gallium niobate (C2/m), uniaxial strain ε = +1.5% along [100] by SCAN → theoretical band gap Eg 4.0 eV
ordered In0.8Al0.1Ga0.1As (Cm), uniaxial strain ε = +2% along [010] by r2SCAN → maximum first-shell As–neighbour separation r_max 2.664 Å, average Poisson strain -0.540 %
Nb4Si4BiSb3 (I4mm) by PBEsol → volume per atom 18 A^3/atom
rubidium uranate (Cmmm) by PBEsol → εs 7